Computed values

r2SCAN+rVV10//rev-vdW-DF2 predicts that splitting of chemisorbed HF into fluorine and hydrogen adatoms on Mo(110) pre-covered by fluorine at 10.7 atoms/nm² (1.12 nm² cell) (remark: not checked against measurements; an adsorbed state may be short-lived; the layer rearranges into a higher form than its reference, and a lower one may exist; the layer has a lower arrangement that the search missed) has a ΔE of reaction with adsorbates at infinite separation of -1.24 eV.

HSE06 ΔSCF on r2SCAN+rVV10 geometries gives a C atom (bonded to 3 H and C) of intact adsorbed EtOH on clean monoclinic HfO$_{2}$(001) slab (coverage 0.95 per nm²) (remark: not checked against measurements; the surface is metastable, as it has a lower form; at best metastable, as a reacted form is lower) a core-level C 1s binding-energy shift (relative to C bonded to 3 H and C in gaseous EtOH) of 0.28 eV.

PBE0-D3(BJ)//ωB97X-D3(BJ) predicts that gaseous TiCl(NH2)2 (name: diamidochlorotitanium) (remark: not checked against measurements) has an IE_v of 7.43 eV, an adiabatic ionisation energy of 7.23 eV and an electron affinity (vertical) of 0.09 eV.

TASK predicts that cubic YAl$_{2}$ (Fd-3m, cubic) (remark: not checked against measurements) has a ρ₀λ figure of merit in the constant-mean-free-path approximation of 18.4 ×10⁻¹⁶ Ω m².